Calculated properties

| compound | system | functional | shortest bond from adsorbate Al to surface Cl [Å] | largest change in Al-Cl bond length on adsorption [Å] |
|---|---|---|---|---|
| AlCl3 adsorbed on chlorinated monoclinic HfO2(-111), with 2.3 terminal Cl and 6.9 bridging Cl per nm² | coverage 0.76 per nm², intact | r2SCAN+rVV10 | 2.33 | 0.055 |
| AlMe2Cl adsorbed on Cu(100), with half a layer of Cl in fourfold hollows (c(2×2)) | undissociated, 0.99 molecules/nm² | r2SCAN+rVV10 | 2.64 | 0.026 |